We ran PBEsol on HSE06 geometries on a Zn dopant on an In site next to a Zr dopant on an In site (Zn(In)–Zr(In)) in cubic In₂O₃ (charge +1, spin 1/2, on the In site with 6 O at a mean 2.19 Å and the In site with 6 O at a mean 2.19 Å, about C1 symmetry, nucleus: In with 6 O at 2.14 to 2.27 Å, 2.27 Å from the atom with the most spin) and found that its ¹¹⁵In nuclear quadrupole coupling constant is 154 MHz and its N↑ − N↓ in the atom's Voronoi cell is -0.004 electrons.